Relaxed structures from a DFT study of Al(C2H5)3 adsorbed on Al-terminated γ-TiAl(110) precovered with 8.8 CH3 per nm²

They can include metastable forms and reference structures, such as a clean host or a free molecule. Learned potentials proposed many of the starting structures, and made any amorphous part.

A slab (Al49C18H51Ti36), relaxed in rev-vdW-DF2 with the first 48 atoms held:
154
Lattice="12.1905 0 0 -4.0635 11.2331 0 0 0 30" pbc="T T F"
Al 0 1.404 6
Al 4.064 1.404 6
Al 8.127 1.404 6
Al 0 4.212 6
Al 4.064 4.212 6
Al 8.127 4.212 6
Al 0 7.021 6
Al 4.064 7.021 6
Al 8.127 7.021 6
Al 0 9.829 6
Al 4.064 9.829 6
Al 8.127 9.829 6
Ti 2.032 0 7.404
Ti 6.095 0 7.404
Ti 10.159 0 7.404
Ti 2.032 2.808 7.404
Ti 6.095 2.808 7.404
Ti 10.159 2.808 7.404
Ti -2.032 5.617 7.404
Ti 2.032 5.617 7.404
Ti 6.095 5.617 7.404
Ti -2.032 8.425 7.404
Ti 2.032 8.425 7.404
Ti 6.095 8.425 7.404
Al 0 1.404 8.808
Al 4.064 1.404 8.808
Al 8.127 1.404 8.808
Al 0 4.212 8.808
Al 4.064 4.212 8.808
Al 8.127 4.212 8.808
Al 0 7.021 8.808
Al 4.064 7.021 8.808
Al 8.127 7.021 8.808
Al 0 9.829 8.808
Al 4.064 9.829 8.808
Al 8.127 9.829 8.808
Ti 2.032 0 10.212
Ti 6.095 0 10.212
Ti 10.159 0 10.212
Ti 2.032 2.808 10.212
Ti 6.095 2.808 10.212
Ti 10.159 2.808 10.212
Ti -2.032 5.617 10.212
Ti 2.032 5.617 10.212
Ti 6.095 5.617 10.212
Ti -2.032 8.425 10.212
Ti 2.032 8.425 10.212
Ti 6.095 8.425 10.212
Al 4.078 1.406 11.559
Al 8.139 1.421 11.573
Al 4.059 4.224 11.578
Al 8.124 4.25 11.646
Al 4.055 7.017 11.606
Al 0.016 9.805 11.624
Al 4.061 9.829 11.613
Al 8.123 9.821 11.584
Al -0.019 1.401 11.708
Al 0.006 4.189 11.695
Al 0.01 6.993 11.661
Al 8.109 7.051 11.704
Ti 6.07 2.873 12.938
Ti 2.032 11.227 12.919
Ti 2.11 2.782 13.009
Ti 2.097 5.584 13.024
Ti 2.071 8.381 13.004
Ti -2.007 8.459 13.017
Ti -1.945 11.204 13.006
Ti 10.069 0.008 13.094
Ti 10.121 2.776 13.087
Ti 10.15 5.618 13.054
Ti 5.998 5.696 13.081
Ti 5.969 8.43 13.092
Al 4.193 1.396 14.233
Al 7.881 1.412 14.22
Al 8.068 9.82 14.179
Al 4.177 4.155 14.336
Al 0.312 1.331 14.533
Al 8.072 4.235 14.526
Al 0.059 7.034 14.562
Al 3.862 9.835 14.64
Al 3.835 7.003 14.784
H 1.458 3.281 14.853
C 2.172 4.181 14.904
H 1.514 5.116 14.906
H 6.707 6.143 14.865
C 6.018 7.076 14.892
H 6.703 8.007 14.856
H -1.467 8.957 14.888
C -2.185 9.869 14.895
H -1.55 10.847 14.887
C 9.736 1.339 15.025
H 10.432 2.277 15.013
Al 9.158 6.886 15.049
Al 0.887 9.942 14.951
H 10.339 0.368 15.072
Al -1.325 4.542 15.235
H 2.462 4.14 15.971
H 5.806 7.088 15.974
H -2.458 9.872 15.966
H 9.422 1.394 16.086
C 0.354 1.105 16.528
C 7.628 3.944 16.529
H 7.161 2.943 16.563
C 0.274 7.053 16.585
C 4.093 10.127 16.627
H 6.881 4.724 16.749
H 1.395 0.851 16.796
H 4.529 3.828 16.836
C 3.656 6.603 16.76
C 0.357 10.306 16.845
H 3.937 0.059 16.942
H 11.9 0.283 16.887
C 8.629 7.431 16.893
H 1.057 7.766 16.875
H 7.872 8.233 16.916
H 5.125 9.891 16.941
H 3.887 11.168 16.925
H 0.59 6.073 16.966
H 2.692 6.154 17.031
H 0.084 1.998 17.103
H 4.616 2.091 17.131
H 4.444 5.91 17.098
H -0.645 7.324 17.126
H 8.478 4.012 17.221
C -1.113 4.189 17.176
H 3.415 9.496 17.221
H -0.316 9.559 17.286
H 3.765 7.516 17.367
H -2.68 7.808 17.439
H 10.566 3.268 17.493
H -0.059 4.104 17.485
H 8.228 6.589 17.478
H 1.271 10.336 17.462
C 4.547 3.068 17.648
H -1.546 5.03 17.742
H 2.342 2.973 17.884
H 9.101 1.745 18.239
C 3.258 3.15 18.476
Al 6.253 3.363 18.654
H 6.772 0.857 18.765
H 6.233 5.93 18.907
H 3.151 4.137 18.955
C 7.181 1.732 19.304
C 8.716 1.683 19.272
H 3.252 2.397 19.28
H 8.674 5.298 19.488
C 6.483 5.096 19.591
H 9.121 0.75 19.698
H 9.169 2.52 19.825
C 7.861 5.336 20.232
H 6.843 1.596 20.351
H 5.704 5.148 20.377
H 7.932 6.316 20.733
H 8.091 4.569 20.988

A slab (Al48C12H36Ti36), relaxed in rev-vdW-DF2 with the first 48 atoms held:
132
Lattice="12.1905 0 0 -4.0635 11.2331 0 0 0 30" pbc="T T F"
Al 0 1.404 6
Al 4.064 1.404 6
Al 8.127 1.404 6
Al 0 4.212 6
Al 4.064 4.212 6
Al 8.127 4.212 6
Al 0 7.021 6
Al 4.064 7.021 6
Al 8.127 7.021 6
Al 0 9.829 6
Al 4.064 9.829 6
Al 8.127 9.829 6
Ti 2.032 0 7.404
Ti 6.095 0 7.404
Ti 10.159 0 7.404
Ti 2.032 2.808 7.404
Ti 6.095 2.808 7.404
Ti 10.159 2.808 7.404
Ti -2.032 5.617 7.404
Ti 2.032 5.617 7.404
Ti 6.095 5.617 7.404
Ti -2.032 8.425 7.404
Ti 2.032 8.425 7.404
Ti 6.095 8.425 7.404
Al 0 1.404 8.808
Al 4.064 1.404 8.808
Al 8.127 1.404 8.808
Al 0 4.212 8.808
Al 4.064 4.212 8.808
Al 8.127 4.212 8.808
Al 0 7.021 8.808
Al 4.064 7.021 8.808
Al 8.127 7.021 8.808
Al 0 9.829 8.808
Al 4.064 9.829 8.808
Al 8.127 9.829 8.808
Ti 2.032 0 10.212
Ti 6.095 0 10.212
Ti 10.159 0 10.212
Ti 2.032 2.808 10.212
Ti 6.095 2.808 10.212
Ti 10.159 2.808 10.212
Ti -2.032 5.617 10.212
Ti 2.032 5.617 10.212
Ti 6.095 5.617 10.212
Ti -2.032 8.425 10.212
Ti 2.032 8.425 10.212
Ti 6.095 8.425 10.212
Al 4.079 1.404 11.556
Al 8.14 1.42 11.575
Al 4.058 4.224 11.57
Al 4.054 7.02 11.602
Al 0.017 9.801 11.623
Al 4.063 9.83 11.613
Al 8.121 9.823 11.589
Al -0.02 1.402 11.711
Al 0.006 4.188 11.695
Al 8.122 4.25 11.655
Al 0.009 6.993 11.663
Al 8.11 7.052 11.702
Ti 6.064 2.869 12.93
Ti 2.037 11.222 12.915
Ti 2.114 2.777 12.995
Ti 2.096 5.587 13.023
Ti 2.076 8.379 13.006
Ti -2.012 8.459 13.017
Ti -1.938 11.202 13.005
Ti 10.064 0.012 13.111
Ti 10.115 2.776 13.092
Ti 10.154 5.617 13.059
Ti 5.994 5.702 13.062
Ti 5.971 8.436 13.091
Al 4.198 1.395 14.228
Al 7.867 1.413 14.226
Al 8.069 9.828 14.189
Al 4.176 4.16 14.311
Al 0.306 1.331 14.517
Al 8.047 4.234 14.538
Al 0.058 7.034 14.564
Al 3.867 9.831 14.648
H 6.712 6.134 14.846
Al 3.841 6.999 14.773
H 1.476 3.276 14.852
C 2.179 4.179 14.908
H 1.513 5.107 14.908
C 6.022 7.064 14.881
H 6.702 7.997 14.855
H -1.456 8.953 14.884
C -2.175 9.863 14.892
H -1.54 10.841 14.89
H 10.403 2.284 15.045
Al 9.149 6.89 15.048
Al 0.914 9.945 14.956
H 10.322 0.393 15.117
C 9.709 1.353 15.053
Al -1.364 4.551 15.259
H 2.47 4.141 15.975
H 5.811 7.059 15.963
H -2.454 9.86 15.962
H 9.356 1.419 16.101
C 0.43 1.261 16.52
C 7.566 3.942 16.497
H 7.016 2.991 16.61
C 0.247 7.08 16.591
C 4.101 10.098 16.642
C 3.693 6.504 16.735
H 1.325 0.663 16.762
H 6.867 4.737 16.808
C 8.624 7.427 16.897
H 1.036 7.786 16.884
H 7.837 8.2 16.927
H 5.162 9.971 16.922
C 0.438 10.324 16.86
H 4.277 0.162 16.999
H 11.76 0.804 17.034
H 0.589 2.252 16.967
H 4.329 5.625 16.953
H 0.542 6.099 16.988
H 3.783 11.101 16.975
H 2.672 6.259 17.053
H -0.674 7.373 17.116
H 8.403 3.937 17.209
C -1.167 4.175 17.197
H 3.518 9.371 17.227
H -0.413 9.746 17.246
H 4.049 7.316 17.39
H -2.694 7.837 17.431
H 10.566 3.216 17.483
H -0.12 4.155 17.533
H 8.262 6.565 17.479
H 1.307 10.093 17.497
H -1.67 4.976 17.764
